Simulation summary

CuAu-ordered Ga₂SbAs [P4̄m2], 1 + 1 superlattice / PBE / mean atomic volume: 26.8 A^3/atom